Compound & Symmetry & System & measured & Functional & Result \\
\hline
chalcopyrite AgAlSe$_{2}$ & - & P = 2 GPa & AgAlSe2 (chalcopyrite, I-42d) at ambient pressure: refractive index = 2.47 & r²SCAN & minimum optical phonon frequency ω$_{min}$ at the Γ point (imaginary modes negative) 19.84 cm-1; ε$_{∞}$ (isotropic average) 6.134; long-wavelength refractive index n$_{∞}$ averaged over polarisation directions 2.477 \\
GaAl$_{2}$As$_{2}$Sb & I-4m2, #119 & under uniaxial strain of +2.25% in the [100] direction & - & PBEsol & minimum optical phonon frequency ω$_{min}$ at the Γ point (imaginary modes negative) 64.66 cm-1; isotropic average of the lattice thermal conductivity tensor at 300 K 26.70 W m-1 K-1; lattice thermal conductivity perpendicular to the c axis at 300 K 29.40 W m-1 K-1; mean phonon thermal conductivity κ$_{ph}$ at 300 K, excluding phonon-isotope scattering 27.07 W m-1 K-1 \\
HfSnSe$_{2}$Te$_{2}$ & P-3m1, #164 & -3.6% [0001] uniaxial strain, lateral dimensions fixed & - & rev-vdW-DF2 & minimum optical phonon frequency ω$_{min}$ at the Γ point (imaginary modes negative) 24.26 cm-1 \\
HfTaW$_{2}$Si$_{2}$ & Fmm2, #42 & - & - & HSE06 & minimum optical phonon frequency ω$_{min}$ at the Γ point (imaginary modes negative) 62.14 cm-1 \\
La2Ni3Ge & P-6m2 & +1% biaxial strain in the (0001) plane & - & MACE-MPA-0 (machine-learned potential) & minimum optical phonon frequency ω$_{min}$ at the Γ point (imaginary modes negative) 71.38 cm-1 \\
Tl2Ga2S3Te & P3m1 & - & - & rVV10 & minimum optical phonon frequency ω$_{min}$ at the Γ point (imaginary modes negative) 15.85 cm-1 \\
Rb$_{2}$GeF$_{2}$Cl$_{4}$ & I4/mmm, #139 & - & - & PBEsol & minimum optical phonon frequency ω$_{min}$ at the Γ point (imaginary modes negative) -35.22 cm-1; ε$_{∞}$ (isotropic average) 2.590; long-wavelength refractive index n$_{∞}$ averaged over polarisation directions 1.609; birefringence (n$_{e}$ − n$_{o}$) -0.098 \\
Cs$_{2}$Pb$_{2}$O$_{3}$ & R-3m, #166 & - & - & GAM & minimum optical phonon frequency ω$_{min}$ at the Γ point (imaginary modes negative) -55.87 cm-1 \\